monoclinic HfO₂, lanthanum-for-hafnium substitution neighboring a niobium-for-hafnium substitution, charge +2, spin 1, about C1 symmetry, nucleus: O with 2 Hf at 2.04 to 2.09 Å, 1 O at 2.09 Å and 1 La at 2.35 Å, 6.05 Å from the atom with the most spin by HSE → net p spin on the atom (in its PAW sphere) 0.402 electrons
α-Al₂O₃, calcium-for-aluminum substitution neighboring a zirconium-for-aluminum substitution, charge +2, spin 1, about C1 symmetry, nucleus: O with 3 Al at 1.87 to 1.94 Å, 1 O at 2.13 Å and 1 Ca at 2.14 Å, 2.13 Å from the atom with the most spin by HSE → net p spin on the atom (in its PAW sphere) 0.380 electrons